{"formula": "Hf₂Cr₃Si (hafnium chromium silicide)", "sg": "P6₃/mmc", "xc": "MN12-SX", "average DOS within approximately ±0.4 eV of the Fermi level [states/eV per atom]": 0.616}
{"formula": "intermetallic Mg₂Co₃Ga", "sg": "R-3m", "case": "neutral Ga(Co) center, 24-atom supercell, elemental reference states", "xc": "HSE06", "remark": "doubtful: it includes the strain energy of another functional's geometry", "formation enthalpy [eV]": 0.28}
{"formula": "stannite-type Cu₂HgSiTe₄(100) surface", "case": "t_film = 15.2 Å", "xc": "HSE06", "electron affinity (EA) [eV]": 4.65}
{"formula": "TiMo₂NbTe₄Se₄", "sg": "Pm", "xc": "optB88-vdW", "remark": "doubtful: it includes the strain energy of another functional's geometry", "formation energy [eV/atom]": -0.57}
{"formula": "Ti₆C₃N₂(110) surface", "sg": "C2/m", "case": "t_film = 8.7 Å", "xc": "SG4", "remark": "doubtful: it includes the strain energy of another functional's geometry", "surface energy per unit area [J/m²]": 3.00}
{"formula": "Sc₄CSeS₂", "sg": "I4/mmm", "xc": "PBEsol", "atomic volume [Å^3/atom]": 16.7}
{"formula": "AgAlO2", "sg": "P63/mmc", "case": "Ni substituting for Ag, 1 in 8", "xc": "WC", "total magnetization of the cell [μ_B]": 1, "maximum local spin moment [μ_B]": 0.781}
{"formula": "Pd₄Ni₂Ge₂Si", "sg": "Amm2", "case": "Au(Pd) center (site 1 of 3), 1-in-16 replacement", "xc": "r2SCAN", "average DOS within approximately ±0.4 eV of the Fermi level [states/eV per atom]": 0.234}
{"formula": "half-Heusler YbPtSb", "xc": "r2SCAN", "lattice parameter along the a axis [Å]": 6.572, "ρ [g/cm^3]": 11.47, "nearest-neighbor distance averaged over all atoms [Å]": 2.846, "minimum distance between any two atoms [Å]": 2.846, "measured": "a = 6.462 Å (half-Heusler MgAgAs type, single crystal, X-ray diffraction)"}
{"formula": "intermetallic BaMnAl₃", "sg": "Pm-3m", "case": "Ca(Ba) center, 1-in-8 replacement", "xc": "PBEsol", "average DOS within approximately ±0.4 eV of the Fermi level [states/eV per atom]": 0.423}
{"formula": "HfPtSe₂Te₂", "sg": "P-3m1", "case": "S(Te) center, 1-in-8 replacement", "xc": "r2SCAN+rVV10", "lattice parameter along the a axis [Å]": 3.805, "c lattice constant [Å]": 12.04, "⟨dNN⟩ (dopant site, 3-fold coordination) [Å]": 2.515, "ΔV/V (per-atom volumes) [%]": -1.045}
{"formula": "UB₂C", "sg": "R-3m", "case": "S(C) center, 1-in-6 replacement", "xc": "BEEF-vdW", "remark": "doubtful: it includes the strain energy of another functional's geometry", "substitution energy E_sub [eV]": 1.55}